Computed values

Within DFT (PBEsol), the (100) face of Ge2Te2S in Cmc2_1, orthorhombic (5.8 Å thick) is found to have a density of states within about 0.2 eV of the Fermi level of 0.496 states/eV per atom.
Within HSE12+SOC, the (110) face of Cr2WTiN2 in P4mm, tetragonal (4.1 Å thick) is found to have a density of states within about 0.2 eV of the Fermi level of 0.300 states/eV per atom.
The (100) face of PtTa8 in I4/mmm, tetragonal (19.2 Å thick) was studied in HSE12s, where its density of states within about 0.2 eV of the Fermi level equals 0.707 states/eV per atom.
Within hybrid DFT (HSE06), AuCa2Sr in P4mm, tetragonal is found to have a density of states within about 0.2 eV of the Fermi level of 0.739 states/eV per atom and a mean Fermi velocity of 4.470 10⁵ m/s.
A sheet of Ta3Te2 in I4/mmm (1 layer) was studied in r2SCAN+rVV10, where its density of states within about 0.2 eV of the Fermi level equals 0.433 states/eV per atom.
The (101) face of InCo2Nb2 in P4/mbm, tetragonal (8.4 Å thick) was studied in hybrid DFT (HSE06), where its density of states within about 0.2 eV of the Fermi level equals 0.393 states/eV per atom.
The (110) face of MgSrBa2 in P4mm, tetragonal (9.0 Å thick) was studied in r2SCAN+SOC, where its density of states within about 0.2 eV of the Fermi level equals 1.352 states/eV per atom.
Within hybrid DFT (HSE06), the (10-10) face of GaSc3O in P6_3/mmc, hexagonal (10.5 Å thick) is found to have a density of states within about 0.2 eV of the Fermi level of 0.715 states/eV per atom.
Within hybrid DFT (HSE06), a (100)-oriented slab of Sc3SiSe (thickness: approx. 15 Å, indexing: ordered cell) is found to have a density of states within about 0.2 eV of the Fermi level of 0.513 states/eV per atom.
The (001) face of Rh8Nb in I4/mmm, tetragonal (5.7 Å thick) was studied in hybrid DFT (HSE06), where its density of states within about 0.2 eV of the Fermi level equals 1.155 states/eV per atom.
Within MS-B86bl, the (110) surface of Mg2RhAu in P4/mmm (6.9 Å film) is found to have a density of states within about 0.2 eV of the Fermi level of 0.458 states/eV per atom.
The (10-10) face of Al3AuPt2Zr3 in P-62m, hexagonal (11.8 Å thick) was studied in DFT (PBEsol), where its density of states within about 0.2 eV of the Fermi level equals 0.611 states/eV per atom.
The (10-10) face of PtCo4Ir in P-3m1, trigonal (4.5 Å thick) was studied in DFT (r2SCAN), where its density of states within about 0.2 eV of the Fermi level equals 0.856 states/eV per atom, its spin polarisation near the Fermi level equals -51.54 % and its largest spin moment on one atom equals 2.168 μB.
A sheet of CoTe in P4/nmm (3 layers) was studied in TASK, where its density of states within about 0.2 eV of the Fermi level equals 0.947 states/eV per atom.
The (110) face of Ni2MoTi3 in P4/mmm, tetragonal (4.4 Å thick) was studied in DFT (r2SCAN) (remark: doubtful), where its density of states within about 0.2 eV of the Fermi level equals 1.066 states/eV per atom.
NiGaF6 in R-3 was studied in DFT (r2SCAN) (remark: doubtful: the run may have ended in a false, metastable or unconverged electronic or spin state), where its density of states within about 0.2 eV of the Fermi level equals 0.796 states/eV per atom and its spin polarisation near the Fermi level equals 16.10 %.